| compound | space group | system | functional | remark | result | experiment |
|---|---|---|---|---|---|---|
| (0001)-oriented In2O3 surface | P3_121, No. 152 | 9.8 Å slab | HSE06+D3(BJ) | - | electron affinity 6.18 eV | In2O3 (Ia-3): electron affinity = 4.5 eV |
| InScSe3 | P3m1, No. 156 | sheet, 1 ML | PET-OMat-S+D3(BJ) (machine-learned potential) | - | cleavage energy 0.45 J/m² | - |
| CdPb5Te6 | P-1, No. 2 | neutral Te antisite on the Pb site (TePb) (site 2 of 3), supercell size: 24 atoms, reference: pure elements | DFT (PBE) | - | defect formation energy 1.24 eV | - |
| Zn3Se2S | Imm2 | - | DFT (PBE) | - | volume 22.4 Å³ per atom | - |
| GeF2 | P4_12_12, No. 92 | - | DFT (PBE) | - | highest zone-centre vibration of the computed cell 508.2 cm⁻¹ | - |
| ordered Al0.5Ga0.5N | P3m1, No. 156 | Pb substitutional on Ga (PbGa), sublattice concentration 1/9 | LAK | - | net spin moment of the cell 1 μB; largest spin moment on one atom 0.217 μB | - |
| Nb3Ta2HfN6 | Pm, No. 6 | neutral vacant N site (VN) (next to 3 Nb and 3 Ta), 24-atom supercell | DFT (PBEsol) | - | mean outward shift of the defect site's first shell of neighbours 0.001 Å; largest shift of a host atom 0.052 Å | - |
| ZnSiO3 | R32, No. 155 | - | PW91 | doubtful: it includes the strain energy of another functional's geometry | energy of formation -2.09 eV per atom | ZnSiO3 (orthorhombic, Pbca): formation enthalpy = -1232 kJ/mol |
| (101)-oriented WHfO4 surface | P4/mmm, No. 123 | 11.6 Å slab | PET-OMat-S (machine-learned potential) | - | surface energy 1.06 J/m² | - |
| AlScY2O6 | R-3, No. 148 | neutral vacant Al site (VAl), supercell size: 40 atoms, reference: pure elements | DFT (r2SCAN) | - | defect formation energy 13.16 eV | - |
| MgAl7 | P-6m2 | - | DFT-LDA | doubtful: it includes the strain energy of another functional's geometry | energy of mixing from Mg and Al in the P63/mmc structure 3.965 meV/atom | - |
| Ga2InSc2Y2N7 | Imm2, No. 44 | - | DFT (r2SCAN) | doubtful: the cell and its end members may not have kept one structure | energy of mixing from Y2Sc2In3N7 and Y2Sc2Ga3N7 in the Imm2 structure 2.650 meV/atom | - |
| Si2Sb3AsO14 | P3, No. 143 | - | DFT (PBE) | doubtful | hole mass (harmonic mean over directions) 4.366 m_e | - |
| Ta4HfC5 | C2/m, No. 12 | neutral vacant Ta site (VTa) (site 2 of 2), 30-atom supercell | optB88-vdW | - | density of states within about 0.4 eV of the Fermi level 0.251 states/eV per atom | - |
| Sn4Ni3Co3Te3S | Cm, No. 8 | - | DFT (r2SCAN) | doubtful: it relaxed to a cell whose proportions differ from the given one's by over 8% | volume 19.4 Å³ per atom | - |
| Si8C7Ge | Pm | B substituting for C (site 7 of 7), 14.3% B | DFT (PBEsol) | doubtful | density of states within about 0.4 eV of the Fermi level 0.053 states/eV per atom | - |